{"formula": "iron nickel silicide (FeNiSi4)", "sg": "#166", "case": "Cu substituting for Fe, 1/4 substitution", "xc": "DFT-LDA", "density of electronic states g(E) within roughly 0.4 eV on either side of the Fermi level [states/eV per atom]": 0.308}
{"formula": "rhodium gallium arsenide (Rh5Ga2As)", "sg": "#55", "case": "neutral vacant Rh site (next to 2 As, 4 Ga and 8 Rh), periodic cell with 32 atoms", "xc": "GGA-PBE", "density of electronic states g(E) within roughly 0.4 eV on either side of the Fermi level [states/eV per atom]": 0.529}
{"formula": "TlAl", "sg": "R-3m", "xc": "GGA-PBEsol", "density of electronic states g(E) within roughly 0.4 eV on either side of the Fermi level [states/eV per atom]": 0.474}
{"formula": "Ca6BiSiN2", "sg": "#225", "case": "neutral vacant Ca site, periodic cell with 40 atoms", "xc": "DFT-LDA", "density of electronic states g(E) within roughly 0.4 eV on either side of the Fermi level [states/eV per atom]": 0.591}
{"formula": "intermetallic MgLa2Ni2", "sg": "#127", "xc": "PW91", "density of electronic states g(E) within roughly 0.4 eV on either side of the Fermi level [states/eV per atom]": 0.730}
{"formula": "niobium tungsten sulfide (NbWS4)", "sg": "#187", "case": "Ta substituting for Nb, doped with 25% tantalum", "xc": "DFT-LDA", "density of electronic states g(E) within roughly 0.4 eV on either side of the Fermi level [states/eV per atom]": 0.347}
{"formula": "MnP-type CrAs", "case": "(010) face, thickness t = 7.2 Å", "xc": "GGA-PBE", "density of electronic states g(E) within roughly 0.4 eV on either side of the Fermi level [states/eV per atom]": 0.662, "spin polarization near EF [%]": 42.69, "largest on-site spin moment [μ_B]": 2.781}
{"formula": "intermetallic Be4MnRu", "sg": "#186", "xc": "GGA-PBEsol", "density of electronic states g(E) within roughly 0.4 eV on either side of the Fermi level [states/eV per atom]": 0.419, "spin polarization near EF [%]": 40.64, "largest on-site spin moment [μ_B]": 2.465}
{"formula": "ordered PtS0.5SeTe0.5", "sg": "#6", "case": "neutral vacant Pt site (next to 2 S, 3 Se and 1 Te), periodic cell with 24 atoms", "xc": "PBE+D3(BJ)", "density of electronic states g(E) within roughly 0.4 eV on either side of the Fermi level [states/eV per atom]": 0.346}
{"formula": "PbSiGe2", "sg": "Pmm2", "case": "P substituting for Si, 25% P", "xc": "optB86b-vdW", "density of electronic states g(E) within roughly 0.4 eV on either side of the Fermi level [states/eV per atom]": 0.187}
{"formula": "cubic Laves phase HfNi2", "case": "Pd substituting for Ni, 1/16 substitution", "xc": "GGA-PBE", "density of electronic states g(E) within roughly 0.4 eV on either side of the Fermi level [states/eV per atom]": 0.763}
{"formula": "1T-TiSe2", "case": "neutral vacant Ti site, periodic cell with 27 atoms", "xc": "PBE+D3(BJ)", "density of electronic states g(E) within roughly 0.4 eV on either side of the Fermi level [states/eV per atom]": 0.396}
{"formula": "V6SiAs", "sg": "#200", "case": "Ge substituting for As, 1/4 substitution", "xc": "r2SCAN meta-GGA", "remark": "doubtful", "density of electronic states g(E) within roughly 0.4 eV on either side of the Fermi level [states/eV per atom]": 0.896}
{"formula": "Ge7C", "sg": "#215", "case": "neutral Cu at an interstitial site, periodic cell with 32 atoms", "xc": "GGA-PBE", "remark": "doubtful", "density of electronic states g(E) within roughly 0.4 eV on either side of the Fermi level [states/eV per atom]": 0.186}
{"formula": "intermetallic Ti6Mo6Al23Ga", "sg": "#44", "xc": "DFT-LDA", "density of electronic states g(E) within roughly 0.4 eV on either side of the Fermi level [states/eV per atom]": 0.629}
{"formula": "CrSi2-type TaGe2", "xc": "PW91", "density of electronic states g(E) within roughly 0.4 eV on either side of the Fermi level [states/eV per atom]": 0.334}
{"formula": "ZrP", "sg": "Fm-3m", "case": "neutral Zr vacancy, 32-atom cell", "xc": "GGA-PBEsol", "density of electronic states g(E) within roughly 0.4 eV on either side of the Fermi level [states/eV per atom]": 0.432}
{"formula": "tantalum niobium molybdenum phosphide (TaNbMoP3)", "sg": "#156", "case": "neutral C at an interstitial site, (0001)-oriented, in-plane biaxial strain of +1%, supercell size 24 atoms", "xc": "PW91", "density of electronic states g(E) within roughly 0.4 eV on either side of the Fermi level [states/eV per atom]": 0.402}
{"formula": "Ti3Mo3C2P4", "sg": "#164", "xc": "r2SCAN meta-GGA", "density of electronic states g(E) within roughly 0.4 eV on either side of the Fermi level [states/eV per atom]": 0.398}
{"formula": "ordered Hf0.5Zr0.5N", "sg": "#187", "case": "neutral Zr antisite on the Hf site, periodic cell with 36 atoms", "xc": "GGA-PBE", "density of electronic states g(E) within roughly 0.4 eV on either side of the Fermi level [states/eV per atom]": 0.260}
{"formula": "ordered Hf0.4Ti0.6N", "sg": "#139", "case": "neutral vacant N site (next to 1 Hf and 5 Ti), periodic cell with 50 atoms", "xc": "r2SCAN meta-GGA", "density of electronic states g(E) within roughly 0.4 eV on either side of the Fermi level [states/eV per atom]": 0.376}
{"formula": "ordered TiGe0.5Si1.5", "sg": "#5", "case": "Ga substituting for Ge, 1/6 substitution", "xc": "r2SCAN meta-GGA", "density of electronic states g(E) within roughly 0.4 eV on either side of the Fermi level [states/eV per atom]": 0.357}
{"formula": "MgCo6Si4Ge2", "sg": "#156", "xc": "r2SCAN meta-GGA", "density of electronic states g(E) within roughly 0.4 eV on either side of the Fermi level [states/eV per atom]": 0.392}
{"formula": "Nb3Rh", "sg": "Pm-3n", "case": "neutral Rh vacancy, 32-atom cell", "xc": "GGA-PBE", "density of electronic states g(E) within roughly 0.4 eV on either side of the Fermi level [states/eV per atom]": 1.004}
{"formula": "intermetallic LiHg3", "sg": "#194", "case": "Cd substituting for Li, biaxial ε∥ = +1.2% on (0001), doping level 1/6", "xc": "r2SCAN meta-GGA", "density of electronic states g(E) within roughly 0.4 eV on either side of the Fermi level [states/eV per atom]": 0.268}
{"formula": "palladium nickel telluride (Pd5NiTe6)", "sg": "#164", "case": "Bi substituting for Te (site 2 of 3), doped with 16.7% bismuth", "xc": "DFT-LDA", "density of electronic states g(E) within roughly 0.4 eV on either side of the Fermi level [states/eV per atom]": 0.560}
{"formula": "Hf2ZrCN2", "sg": "#156", "case": "Cl substituting for C, 1/4 substitution", "xc": "GGA-PBE", "density of electronic states g(E) within roughly 0.4 eV on either side of the Fermi level [states/eV per atom]": 0.283}
{"formula": "PdTa2S4Se2", "sg": "Cm", "case": "Hf substituting for Ta (next to 3 S and 4 Se), 25% Hf", "xc": "PBE+D3(BJ)", "remark": "doubtful", "density of electronic states g(E) within roughly 0.4 eV on either side of the Fermi level [states/eV per atom]": 0.235}
{"formula": "scandium silicide (Sc5Si3)", "sg": "#193", "xc": "r2SCAN meta-GGA", "density of electronic states g(E) within roughly 0.4 eV on either side of the Fermi level [states/eV per atom]": 0.601}
{"formula": "hafnium tantalum carbide (HfTa2C3)", "sg": "#12", "case": "Nb substituting for Ta, 1/10 substitution", "xc": "r2SCAN meta-GGA", "density of electronic states g(E) within roughly 0.4 eV on either side of the Fermi level [states/eV per atom]": 0.261}
{"formula": "rock salt HfN", "sg": "#225", "case": "neutral vacant Hf site, periodic cell with 32 atoms", "xc": "GGA-PBE", "density of electronic states g(E) within roughly 0.4 eV on either side of the Fermi level [states/eV per atom]": 0.289}
{"formula": "ordered Hf0.5Ti0.5SnS2.5Se1.5", "sg": "#6", "xc": "DFT-LDA", "density of electronic states g(E) within roughly 0.4 eV on either side of the Fermi level [states/eV per atom]": 0.257}